Calculated properties

Calculations on Fe on Ni's site at the antiphase boundary on (110) in NiAl (Pm-3m) (with a shift of 1/2[1-11], after sliding sideways from the ideal structure) with r²SCAN yield a net atomic charge of Fe from Bader analysis, site nearest the fault plane of -1.58 e, a nearest-neighbor distance of Fe on the site nearest the fault plane of 2.47 Å, a Bader charge on Fe in the bulk-like region far from the fault of -2.16 e, a nearest-neighbor distance of Fe far from the fault of 2.474 Å and a relaxation volume far from the fault of 0.7 Å^3.
Calculations on Fe_Cu at the (111) extrinsic stacking fault in Cu (Fm-3m, #225) with r²SCAN (remark: an electronic state is unsure) yield a net atomic charge of Fe from Bader analysis, site nearest the fault plane of 0.43 e, a nearest-neighbor distance of Fe on the site nearest the fault plane of 2.534 Å, a Bader charge on Fe in the bulk-like region far from the fault of 0.42 e, a nearest-neighbor distance of Fe far from the fault of 2.537 Å and a relaxation volume far from the fault of 1.3 Å^3.
With r²SCAN, we obtain for interstitial Fe at the intrinsic stacking fault on (111) in Si (Fd-3m) (charge 0) an iron Bader net charge at the most energetically favourable site within the fault of -0.07 e, a nearest-neighbour distance of Fe at the lowest-energy site in the fault of 2.196 Å, a Bader charge on Fe in the bulk-like region far from the fault of 0.23 e, a nearest-neighbor distance of Fe far from the fault of 2.39 Å and a relaxation volume far from the fault of 0.3 Å^3.